Relaxed structures from a DFT study of a vacancy of Sb next to interstitial H in GaSb (F-43m)

They can include metastable forms, forms that only their symmetry keeps from distorting, and reference structures, such as a clean host or a free molecule. Many lattices were held, and may come from another functional. Learned potentials proposed many of the starting structures, and made any amorphous part.

A supercell with the defect (108 Ga, 1 H and 107 Sb atoms), relaxed in r2SCAN:
216
Lattice="0.0002 0 -18.3959 18.3976 0 -0.0002 0 -18.3979 0" pbc="T T T"
Ga 3.112 -15.278 -18.351
Ga 9.193 -15.339 -18.393
Ga 6.155 -12.245 -18.388
Ga 3.082 -9.211 -18.38
Ga 9.227 -9.193 -18.39
Ga 15.334 -9.2 -18.393
Ga 0.049 -6.16 -18.364
Ga 6.16 -6.163 -18.376
Ga 15.385 -2.992 -18.378
Ga 6.101 0 -18.386
Sb 17.134 -1.439 -17.126
Sb 1.564 -16.886 -16.941
Sb 7.654 -16.868 -16.864
Sb 13.829 -16.877 -16.881
Sb 10.741 -13.812 -16.866
Sb 16.876 -13.797 -16.873
Sb 1.535 -10.733 -16.857
Sb 7.693 -10.722 -16.855
Sb 13.8 -10.737 -16.865
Sb 16.863 -7.667 -16.858
Sb 10.755 -7.646 -16.863
Sb 7.676 -4.603 -16.855
Sb 13.834 -4.562 -16.875
Sb 4.589 -1.566 -16.874
Sb 10.733 -1.528 -16.866
Sb 4.628 -13.747 -16.834
Sb 4.617 -7.683 -16.846
Sb 1.572 -4.636 -16.832
Ga 15.48 -0.024 -15.475
Ga 0.014 -15.363 -15.378
Ga 0.011 -3.035 -15.407
Ga 3.076 0 -15.362
Ga 6.139 -15.325 -15.324
Ga 12.283 -15.348 -15.337
Ga 9.214 -12.273 -15.326
Ga 15.339 -12.269 -15.334
Ga 3.075 -12.245 -15.307
Ga 0.006 -9.199 -15.325
Ga 6.151 -9.206 -15.312
Ga 12.275 -9.195 -15.332
Ga 3.086 -6.163 -15.302
Ga 9.215 -6.124 -15.321
Ga 15.341 -6.115 -15.333
Ga 6.131 -3.071 -15.331
Ga 12.285 -3.051 -15.336
Ga 9.193 -0.001 -15.333
Sb 13.873 -1.509 -13.874
Sb 4.599 -16.868 -13.809
Sb 10.736 -16.869 -13.804
Sb 16.886 -16.878 -13.83
Sb 1.54 -13.819 -13.822
Sb 7.674 -13.799 -13.789
Sb 13.802 -13.803 -13.805
Sb 4.607 -10.722 -13.77
Sb 10.738 -10.728 -13.798
Sb 16.867 -10.735 -13.799
Sb 1.538 -7.676 -13.781
Sb 7.676 -7.655 -13.787
Sb 13.806 -7.655 -13.804
Sb 4.607 -4.603 -13.787
Sb 10.747 -4.583 -13.796
Sb 16.882 -4.561 -13.835
Sb 1.541 -1.532 -13.826
Sb 7.664 -1.537 -13.799
Ga 3.07 -15.34 -12.27
Ga 9.204 -15.337 -12.258
Ga 15.34 -15.347 -12.288
Ga 0.006 -12.282 -12.281
Ga 12.27 -12.266 -12.269
Ga 9.203 -9.199 -12.26
Ga 15.336 -9.193 -12.271
Ga 0.005 -6.105 -12.288
Ga 12.27 -6.128 -12.266
Ga 3.067 -3.056 -12.274
Ga 9.202 -3.06 -12.261
Ga 15.339 -3.054 -12.289
Ga 0.016 -0.006 -12.282
Ga 6.129 -0.001 -12.269
Ga 12.297 -0.004 -12.3
Ga 6.136 -12.273 -12.249
Ga 3.072 -9.193 -12.236
Ga 6.141 -6.124 -12.248
Sb 16.867 -7.643 -10.752
Sb 1.533 -16.867 -10.736
Sb 7.659 -16.869 -10.727
Sb 13.8 -16.866 -10.744
Sb 4.596 -13.811 -10.723
Sb 10.73 -13.794 -10.733
Sb 16.864 -13.807 -10.747
Sb 1.534 -10.746 -10.732
Sb 7.664 -10.728 -10.725
Sb 13.798 -10.726 -10.739
Sb 10.732 -7.658 -10.731
Sb 4.599 -7.646 -10.708
Sb 1.535 -4.586 -10.736
Sb 7.667 -4.583 -10.716
Sb 13.801 -4.582 -10.744
Sb 4.596 -1.528 -10.73
Sb 10.729 -1.518 -10.734
Sb 16.867 -1.526 -10.743
Ga 3.062 -18.396 -9.193
Ga 15.334 -18.395 -9.207
Ga 0 -15.333 -9.204
Ga 6.125 -15.348 -9.18
Ga 12.257 -15.336 -9.206
Ga 3.063 -12.279 -9.188
Ga 9.194 -12.266 -9.194
Ga 15.328 -12.269 -9.214
Ga 6.13 -9.195 -9.189
Ga 12.262 -9.197 -9.202
Ga 18.392 -9.189 -9.223
Ga 3.066 -6.1 -9.179
Ga 9.197 -6.128 -9.193
Ga 15.327 -6.124 -9.21
Ga 0.001 -3.055 -9.205
Ga 6.127 -3.051 -9.179
Ga 12.256 -3.062 -9.207
Ga 9.163 -0.004 -9.166
Sb 10.719 -16.866 -7.664
Sb 16.854 -16.854 -7.671
Sb 1.524 -13.807 -7.655
Sb 7.658 -13.803 -7.661
Sb 13.785 -13.794 -7.678
Sb 4.597 -10.737 -7.663
Sb 10.724 -10.726 -7.665
Sb 16.857 -10.717 -7.691
Sb 1.538 -7.669 -7.675
Sb 7.659 -7.655 -7.658
Sb 13.79 -7.653 -7.674
Sb 10.719 -4.583 -7.662
Sb 16.866 -4.594 -7.673
Sb 1.527 -1.528 -7.659
Sb 13.787 -1.523 -7.676
Sb 4.582 -16.877 -7.635
Sb 4.588 -4.562 -7.63
Sb 7.589 -1.509 -7.591
Ga 18.392 -12.24 -6.156
Ga 15.31 -3.075 -6.153
Ga 0.025 -18.354 -6.143
Ga 12.256 -18.395 -6.13
Ga 3.059 -15.338 -6.108
Ga 9.175 -15.346 -6.124
Ga 15.323 -15.314 -6.141
Ga 6.128 -12.269 -6.125
Ga 12.249 -12.269 -6.135
Ga 3.069 -9.2 -6.129
Ga 9.192 -9.193 -6.128
Ga 15.315 -9.201 -6.149
Ga 18.379 -6.156 -6.148
Ga 6.13 -6.115 -6.122
Ga 12.253 -6.124 -6.137
Ga 9.175 -3.054 -6.125
Ga 3.085 -2.993 -6.078
Ga 5.988 -0.024 -5.983
Sb 7.633 -16.878 -4.577
Sb 13.793 -16.854 -4.61
Sb 1.506 -16.846 -4.555
Sb 4.589 -13.797 -4.588
Sb 10.717 -13.806 -4.599
Sb 16.831 -13.737 -4.633
Sb 1.534 -10.732 -4.604
Sb 7.664 -10.735 -4.596
Sb 13.773 -10.717 -4.607
Sb 4.604 -7.667 -4.6
Sb 16.859 -7.682 -4.605
Sb 10.711 -7.643 -4.597
Sb 1.586 -4.642 -4.616
Sb 7.628 -4.561 -4.582
Sb 13.791 -4.594 -4.597
Sb 10.72 -1.526 -4.597
Sb 16.834 -1.475 -4.63
Sb 4.336 -1.439 -4.329
Ga 18.131 -3.334 -3.333
Ga 6.084 -15.363 -3.052
Ga 12.259 -15.332 -3.066
Ga 18.345 -15.268 -3.119
Ga 3.057 -12.265 -3.054
Ga 9.182 -12.282 -3.06
Ga 15.308 -12.24 -3.071
Ga -0.001 -9.211 -3.067
Ga 6.138 -9.199 -3.061
Ga 12.24 -9.189 -3.072
Ga 15.315 -6.156 -3.084
Ga 9.175 -6.105 -3.061
Ga 12.258 -3.055 -3.065
Ga 6.055 -3.035 -3.056
Ga 15.321 -18.354 -3.041
Ga 3.098 -6.161 -3.017
Ga 9.181 -0.006 -3.05
Ga 2.522 -18.387 -2.575
Sb 16.908 -16.846 -1.56
Sb 4.522 -16.886 -1.502
Sb 10.727 -16.867 -1.534
Sb 1.531 -13.807 -1.535
Sb 7.64 -13.819 -1.526
Sb 13.808 -13.807 -1.542
Sb 4.605 -10.733 -1.531
Sb 10.731 -10.746 -1.532
Sb 16.86 -10.732 -1.532
Sb 1.538 -7.694 -1.528
Sb 7.682 -7.676 -1.528
Sb 13.788 -7.67 -1.528
Sb 4.63 -4.636 -1.494
Sb 10.727 -4.586 -1.531
Sb 16.847 -4.642 -1.481
Sb 7.637 -1.533 -1.526
Sb 13.804 -1.528 -1.539
H 2.126 -2.28 -0.94
Ga 0.49 -18.387 -0.543
Ga 12.27 -18.396 -0.004
Ga 15.356 -15.338 -0.007
Ga 0.012 -12.265 -0.009
Ga 12.274 -12.279 -0.004
Ga 12.284 -6.1 0
Ga 3.065 -3.122 -0.002
Ga 9.189 -3.056 0.001
